Simulation summary

* CoAgNi in P3m1, -2.25% uniaxial strain along [0001]: rev-vdW-DF2 (remark: doubtful) density of states within about 0.4 eV of the Fermi level 1.145 states/eV per atom, largest spin moment on one atom 1.706 μB, energy relative to the unstrained cell 4.482 meV/atom, uniaxial stress, positive in tension -4.999 GPa